DFT results

With r2SCAN+rVV10, we obtain for one NO molecule in amorphous SiO2 containing one OH for every six silicon atoms (simulated as Si36O75H6) (at one cell's bottleneck, in a ring of 6 Si and 6 O atoms, centred 1.96 Å from the nearest atom of the undisturbed glass, closest contact N to O 2.40 Å, at the transition state) (remark: the glass is a bond-switching model; the search can miss sites where the gas takes an electron or reacts) a highest harmonic vibrational wavenumber of the guest in the rigid glass of 1940 1/cm, a 2nd highest harmonic vibrational wavenumber of the guest in the rigid glass of 310 1/cm, a harmonic vibrational frequency of the guest's 3rd highest mode with the glass atoms frozen of 300 1/cm, a rigid-host harmonic frequency ω of guest mode 4 (in descending order of frequency) of 250 1/cm and a rigid-host harmonic frequency ω of guest mode 5 (in descending order of frequency) of 210 1/cm.
Calculations on one NH3 molecule in non-crystalline GeO2 (at one cell's lowest site, centred 2.45 Å from the nearest atom of the undisturbed glass, closest contact H to O 1.96 Å, at rest) with r2SCAN+rVV10 (remark: a learned potential made the glass) yield a highest harmonic vibrational wavenumber of the guest in the rigid glass of 3480 1/cm, a 2nd highest harmonic vibrational wavenumber of the guest in the rigid glass of 3420 1/cm, a harmonic vibrational frequency of the guest's 3rd highest mode with the glass atoms frozen of 3310 1/cm, a rigid-host harmonic frequency ω of guest mode 4 (in descending order of frequency) of 1640 1/cm, a rigid-host harmonic frequency ω of guest mode 5 (in descending order of frequency) of 1590 1/cm and a rigid-host harmonic frequency ω of guest mode 6 (in descending order of frequency) of 1300 1/cm.
Calculations on one Ne atom in non-crystalline MgSiO3 (at one cell's lowest site, centred 2.33 Å from the nearest atom of the undisturbed glass, closest contact Ne to O 2.54 Å, at rest) with r2SCAN+rVV10 (remark: a learned potential made the glass) yield a highest harmonic vibrational wavenumber of the guest in the rigid glass of 220 1/cm, a 2nd highest harmonic vibrational wavenumber of the guest in the rigid glass of 100 1/cm and a harmonic vibrational frequency of the guest's 3rd highest mode with the glass atoms frozen of 80 1/cm.
Calculations on one H2O molecule in non-crystalline ZrSiO4 (at one cell's bottleneck, in a ring of 1 Zr, 6 Si and 7 O atoms, centred 1.88 Å from the nearest atom of the undisturbed glass, closest contact H to O 1.92 Å, at the transition state) with r2SCAN+rVV10 (remark: a learned potential made the glass; for the intact gas, which may also react with the glass; a lower path may be missing) yield a highest harmonic vibrational wavenumber of the guest in the rigid glass of 3680 1/cm, a 2nd highest harmonic vibrational wavenumber of the guest in the rigid glass of 3500 1/cm, a harmonic vibrational frequency of the guest's 3rd highest mode with the glass atoms frozen of 1620 1/cm, a rigid-host harmonic frequency ω of guest mode 4 (in descending order of frequency) of 840 1/cm, a rigid-host harmonic frequency ω of guest mode 5 (in descending order of frequency) of 670 1/cm and a rigid-host harmonic frequency ω of guest mode 6 (in descending order of frequency) of 440 1/cm.
Calculations on one H2O molecule in non-crystalline Y2Si2O7 (at one cell's lowest site, centred 2.19 Å from the nearest atom of the undisturbed glass, closest contact H to O 1.23 Å, at rest) with r2SCAN+rVV10 (remark: a learned potential made the glass; for the intact gas, which may also react with the glass) yield a rigid-host harmonic frequency ω of guest mode 7 (in descending order of frequency) of 540 1/cm, a rigid-host harmonic frequency ω of guest mode 8 (in descending order of frequency) of 320 1/cm and a rigid-host harmonic frequency ω of guest mode 9 (in descending order of frequency) of 260 1/cm.
With r2SCAN+rVV10, we obtain for one H2 molecule in amorphous Ta3N5 (at one cell's lowest site, centred 2.48 Å from the nearest atom of the undisturbed glass, closest contact H to N 2.41 Å, at rest) (remark: a learned potential made the glass; for the intact gas, which may also react with the glass) a highest harmonic vibrational wavenumber of the guest in the rigid glass of 4190 1/cm, a 2nd highest harmonic vibrational wavenumber of the guest in the rigid glass of 660 1/cm, a harmonic vibrational frequency of the guest's 3rd highest mode with the glass atoms frozen of 650 1/cm, a rigid-host harmonic frequency ω of guest mode 4 (in descending order of frequency) of 560 1/cm, a rigid-host harmonic frequency ω of guest mode 5 (in descending order of frequency) of 390 1/cm and a rigid-host harmonic frequency ω of guest mode 6 (in descending order of frequency) of 290 1/cm.